Computed values

TlZn2AuO4(10-14) slab (R-3m, rhombohedral) / r2SCAN / work function Φ 5.2 eV
HfPd6Ga (P4/mmm), (100) surface / r2SCAN / work function Φ 4.5 eV
Co2Be(102) slab (I4/mmm, tetragonal) / r2SCAN / work function Φ 4.9 eV
NiRuTaTe2(001) slab (Pnma, orthorhombic), spin-restricted / r2SCAN+rVV10 / work function Φ 4.3 eV
Cr2CoP3(101) slab (Pnma, orthorhombic) / r2SCAN / work function Φ 4.8 eV
Ta2OsSi(100) slab (P4_2/n, tetragonal) / PBEsol / work function Φ 4.7 eV
Co2CrGe(331) slab (Fm-3m, cubic) / r2SCAN+rVV10 / work function Φ 4.3 eV
GaSn3Sb(401) slab (C2/m, monoclinic) / r2SCAN+rVV10 / work function Φ 4.7 eV